First-principles data

| compound | case | theory | remark | shift in adsorption energy vs. the clean surface (positive if weaker) [eV] |
|---|---|---|---|---|
| PF3 adsorbed on the Ru(0001) surface precovered with 5.7 × 10^14 CO/cm² | simulation cell of 1.59 nm² in the surface plane | r²SCAN+rVV10//rev-vdW-DF2 | the same calculation in rev-vdW-DF2 missed its lab check on clean surfaces; the clean surface's cell may differ in width | 0.15 |
| H2 adsorbed on Mo(110) precovered with 2.9 (CH3)3CN per nm² | 1.75 nm² cell | RPBE//rev-vdW-DF2 | the same calculation in rev-vdW-DF2 missed its lab check on clean surfaces; an adsorbed state may be short-lived; it may split as it lands; the clean surface's cell may differ in width | 0.14 |